Computed values

Compound  System  Functional  Remark  Result
the reactant complex of the gas-phase abstraction HfCl4 + GeH3 → HfCl3 + GeH3Cl  doublet  ωB97X-D3(BJ)  -  distance between the Hf and Cl atoms whose bond is broken in the reaction 2.33 Å; Mayer bond order (MBO) of the Hf–Cl bond cleaved during the reaction 1.10; Ge–Cl separation for the bond created by the reaction 3.37 Å; MBO(Ge–Cl) for the bond formed during the reaction 0.04
transition state of the gas-phase reaction HfCl4 + Si(OH)3(Si(OH)3) → Hf(Si(OH)3)Cl3 + SiCl(OH)3  singlet path; second reactant: a molecular model of an oxygen vacancy, which is an Si-Si bond; surface modeled: silica  ωB97X-D3(BJ)  another of the model's groups binds in the highest saddle, which may lie too low  Hf-Cl distance (breaking bond) 3.26 Å; Mayer bond order of the breaking Hf–Cl bond 0.11; r_Si–Si (bond being broken) 3.26 Å; Mayer bond order of the breaking Si-Si bond 0.09; incipient Hf–Si bond distance 2.65 Å; BO_Mayer(Hf–Si) of the forming bond 0.83